{"formula": "MgGeP2O8", "sg": "C2/m", "xc": "r²SCAN+D3(BJ)", "lowest zone-center optical phonon frequency (negative if imaginary) [1/cm]": 168.1, "average high-frequency dielectric constant": 2.921, "long-wavelength index of refraction (isotropic average)": 1.709}
{"formula": "Y2VBiO8", "sg": "I-4m2", "xc": "r²SCAN", "lowest zone-center optical phonon frequency (negative if imaginary) [1/cm]": 41.69}
{"formula": "ordered BeS0.2Se0.8", "sg": "R3m", "xc": "GGA-PBEsol", "lowest zone-center optical phonon frequency (negative if imaginary) [1/cm]": 66.63, "average high-frequency dielectric constant": 5.979, "long-wavelength index of refraction (isotropic average)": 2.445, "Δn (ne − no)": -0.005}
{"formula": "GeBi2Te4", "sg": "R-3m", "case": "-3.6% uniaxial strain along [1-100], other dimensions held", "xc": "GFN1-xTB (tight binding)", "lowest zone-center optical phonon frequency (negative if imaginary) [1/cm]": -146.8}